Simulation summary

Pd₈AuGe₂ in C2/m; SG4 (remark: doubtful: it includes the strain energy of another functional's geometry); formation energy -0.35 eV per atom
SbPS in P4/nmm; rVV10; formation energy 0.09 eV per atom
CuIn₂BiSe₂ in I4̄m2; r2SCAN+SOC; formation energy -0.32 eV per atom
Sc₂InS in R3̄m; r2SCAN; formation energy -1.34 eV per atom
Zr₂FeNi₉ in P4/mmm; r2SCAN+rVV10 (remark: doubtful: it includes the strain energy of another functional's geometry); formation energy -0.29 eV per atom
TaCoTe₅ in Cmcm; r2SCAN (remark: doubtful: it includes the strain energy of another functional's geometry); formation energy -0.24 eV per atom
PtLi₇ in Fm3̄m; PBEsol; formation energy -0.14 eV per atom
ScTi₄Tl₅ in P4/mmm; r2SCAN (remark: doubtful: it includes the strain energy of another functional's geometry); formation energy 0.00 eV per atom